First-principles data

Compound; Symmetry; System; Theory; Classical carrier capture barrier ΔEb [eV]; Acceptor-related emission peak energy [eV]
Mg₃HgS₄; P4̄3m, no. 215; P-on-S substitution; r2SCAN, against HSE06's band edges; 0.64; 1.10